Calculated properties

the reaction cyclo[C(C(C)(CH3))CHCC(CH2)CHCH]* → cyclo[C(C(C)(CH3))CCC(CH2)CHCH]* + H* on Ru(0001) by rev-vdW-DF2 (remark: not checked against measurements) -> reaction energy E_rxn, non-interacting separate adsorbates 0.30 eV
the reaction CH3CO* → CH3C* + O* on Mo(111) by optB88-vdW//rev-vdW-DF2 (remark: not checked against measurements) -> reaction energy E_rxn, non-interacting separate adsorbates -1.26 eV